| Crystal | Case | Theory | Remark | Lower bound on the base-10 logarithm of the uptake rate on Cu(111) relative to Al$_2$O$_3$ at 150 °C | Upper limit of log10 of the uptake rate on Cu(111) over that on Al$_2$O$_3$ at 150 °C |
|---|---|---|---|---|---|
| clean Cu(111) surface versus an a-Al$_2$O$_3$ surface with 7.2 OH groups per nm² | initial uptake of HfCl4 after the inhibitor (dimethylamino)trimethylsilane (100 Pa; a layer with a one-molecule gap in each cell wherever it stays), gas-phase precursor at a pressure of 10 Pa | transition-state theory on optB88-vdW//r2SCAN+rVV10 (no better than guessing on published processes) | r2SCAN+rVV10 missed its lab check on sticking probabilities; first steps on ideal surfaces, not a film's selectivity; one patch of a glass that a learned potential made; the limits are for a further step that takes 1 s or no time; the slab has a lower form; this approach missed its lab check on selectivity | -8.1 | 0.0 |